Computed values

## the reaction SiCl2N(C(CH3)(NCH(CH3)2))(CH(CH3)2)* → SiClN(C(CH3)(NCH(CH3)2))(CH(CH3)2)* + Cl* on Ni/Si-terminated NiSi(010) (axes b < a < c)
harmonic transition-state theory on rev-vdW-DF2 results
remark: this method missed its lab check on barriers
decadic logarithm of the forward rate coefficient in s⁻¹ at 200 °C: 10.7
decadic logarithm of the forward rate coefficient in s⁻¹ at 300 °C: 11.1
decadic logarithm of the forward rate coefficient in s⁻¹ at 400 °C: 11.3
log10 kb (s⁻¹ per site, unit coverages) at 300 °C: 7.5

## the reaction HCOOH* → CHOH* + O* on Ru(0001) precovered with 1.3 hfac per nm², 1.59 nm² cell, hfac: hexafluoroacetylacetonate
harmonic transition-state theory on RPBE//rev-vdW-DF2 results
remark: an adsorbed state may be short-lived
decadic logarithm of the forward rate coefficient in s⁻¹ at 200 °C: 1.1
decadic logarithm of the forward rate coefficient in s⁻¹ at 300 °C: 3.0
decadic logarithm of the forward rate coefficient in s⁻¹ at 400 °C: 4.3

## reaction Rh(cod)(Cp)* → Rh(cyclo[CH2CH2CHCHCH2CHCHCH])(Cp)* + H* on Rh(111) precovered with 7.6 CO per nm², 1.57 nm² cell, cod: 1,5-cyclooctadiene
harmonic transition-state theory on optB88-vdW//rev-vdW-DF2 results
remark: the same calculation in rev-vdW-DF2 missed its lab check on clean surfaces' barriers; the barrier may be too high, as the path starts above the reactants' lowest state; may be too fast, as any rise to the separated fragments isn't counted
decadic logarithm of the forward rate coefficient in s⁻¹ at 200 °C: 4.6
decadic logarithm of the forward rate coefficient in s⁻¹ at 300 °C: 6.2
decadic logarithm of the forward rate coefficient in s⁻¹ at 400 °C: 7.3

## reaction Ni(CH2CHCH2)(Cp)* → Ni(cyclo[CCHCHCHCH])(CH2CHCH2)* + H* on Ni-terminated δ-Ni2Si(100) (axes b < a < c) precovered with 5.7 CH3 per nm², periodic surface cell of 1.05 square nanometres
harmonic transition-state theory on optB88-vdW//rev-vdW-DF2 results
remark: the same calculation in rev-vdW-DF2 missed its lab check on clean surfaces' barriers; the layer rearranges into a higher form than its reference, and a lower one may exist; the barrier may be too low, as DFT didn't follow the whole path; may be too fast, as any rise to the separated fragments isn't counted
decadic logarithm of the forward rate coefficient in s⁻¹ at 200 °C: 7.7
decadic logarithm of the forward rate coefficient in s⁻¹ at 300 °C: 8.5
decadic logarithm of the forward rate coefficient in s⁻¹ at 400 °C: 9.1

## the reaction Si2H6* → SiH3SiH2* + H* on Si-terminated Mo3Si(110) precovered with 3.7 N(CH3)2 per nm², 1.35 nm² cell
harmonic transition-state theory on rev-vdW-DF2 results
remark: this method missed its lab check on clean surfaces' barriers; the layer rearranges into a higher form than its reference, and a lower one may exist; an adsorbate has partly split; an adsorbed state may be short-lived; the saddle has no imaginary mode on a rigid slab; the search may have missed a lower arrangement of the layer
decadic logarithm of the forward rate coefficient in s⁻¹ at 200 °C: 11.3
decadic logarithm of the forward rate coefficient in s⁻¹ at 300 °C: 11.6
decadic logarithm of the forward rate coefficient in s⁻¹ at 400 °C: 11.8

## SiH₂I₂* dissociation into SiH₂I* and I* on Si-terminated C54 TiSi₂(111) with 8.8 Si adatoms per nm², periodic surface cell of 1.36 square nanometres
harmonic transition-state theory on RPBE//rev-vdW-DF2 results
remark: the reactant is unbound in this method, so this means little
decadic logarithm of the forward rate coefficient in s⁻¹ at 200 °C: 6.6
decadic logarithm of the forward rate coefficient in s⁻¹ at 300 °C: 7.6
decadic logarithm of the forward rate coefficient in s⁻¹ at 400 °C: 8.3

## reaction Co(iPr-amd)2* → Co(CH3CH(CH3)NC(CH3)NC(CH3)CH3)(iPr-amd)* + H* on Co/Si-terminated CoSi(100) precovered with 0.6 iPr-amd per nm², 1.56 nm² cell, iPr-amd: N,N'-diisopropylacetamidinate
harmonic transition-state theory on rev-vdW-DF2 results
remark: this method missed its lab check on clean surfaces' barriers; an adsorbed state may be short-lived; DFT didn't follow the whole path; may be too fast, as any rise to the separated fragments isn't counted
decadic logarithm of the forward rate coefficient in s⁻¹ at 200 °C: -1.6
decadic logarithm of the forward rate coefficient in s⁻¹ at 300 °C: 0.9
decadic logarithm of the forward rate coefficient in s⁻¹ at 400 °C: 2.6

## reaction Ni(tmeda)Cl₂* + AlH(CH₃)₂* → Ni(tmeda)Cl* + AlH(CH₃)₂Cl* on Al-terminated Ni₂Al₃(101̄1), tmeda: tetramethylethylenediamine
harmonic transition-state theory on RPBE//rev-vdW-DF2 results
remark: a lower path, on which other bonds change too, may exist; a much lower path may exist
log10 k_fwd (s⁻¹ per site, unit coverages) at 200 °C: 2.4
log10 k_fwd (s⁻¹ per site, unit coverages) at 300 °C: 4.3
log10 k_fwd (s⁻¹ per site, unit coverages) at 400 °C: 5.5
log10 kb (s⁻¹ per site, unit coverages) at 300 °C: -0.7

## HfSi(210) surface reaction SiHBr₂* → SiHBr* + Br* (Si-terminated slab, cell edges b < c < a)
harmonic transition-state theory on RPBE//rev-vdW-DF2 results
decadic logarithm of the forward rate coefficient in s⁻¹ at 200 °C: 11.9
decadic logarithm of the forward rate coefficient in s⁻¹ at 300 °C: 12.0
decadic logarithm of the forward rate coefficient in s⁻¹ at 400 °C: 12.1
log10 kb (s⁻¹ per site, unit coverages) at 300 °C: 9.3

## the reaction cyclo[CH(O)CHCHCHCHCH]* → cyclo[CCHCH(O)CHCHCH]* + H* on W(110)
harmonic transition-state theory on rev-vdW-DF2 results
remark: this method missed its lab check on barriers
decadic logarithm of the forward rate coefficient in s⁻¹ at 200 °C: 7.9
decadic logarithm of the forward rate coefficient in s⁻¹ at 300 °C: 8.8
decadic logarithm of the forward rate coefficient in s⁻¹ at 400 °C: 9.5
log10 kb (s⁻¹ per site, unit coverages) at 300 °C: 3.4

## the reaction cyclo[CCCHCHCH]* → CCHCHCHC* on Mo(110) precovered with 10.7 O per nm², 1.12 nm² cell
harmonic transition-state theory on RPBE//rev-vdW-DF2 results
remark: the layer has a lower arrangement that the search missed
decadic logarithm of the forward rate coefficient in s⁻¹ at 200 °C: 4.7
decadic logarithm of the forward rate coefficient in s⁻¹ at 300 °C: 6.2
decadic logarithm of the forward rate coefficient in s⁻¹ at 400 °C: 7.2

## Si₂H₆* → SiH₃SiH₂* + H* on I-precovered, Si-terminated NbSi₂(101̄2) (5.2 I/nm²), periodic surface cell of 1.53 square nanometres
harmonic transition-state theory on RPBE//rev-vdW-DF2 results
remark: the surface itself rearranges; an adsorbed state may be short-lived; the layer rearranges into a higher form than its reference, and a lower one may exist; no saddle, as the path falls straight to the products; the reactant is unbound in this method, so this means little
decadic logarithm of the forward rate coefficient in s⁻¹ at 200 °C: 10.7
decadic logarithm of the forward rate coefficient in s⁻¹ at 300 °C: 10.6
decadic logarithm of the forward rate coefficient in s⁻¹ at 400 °C: 10.6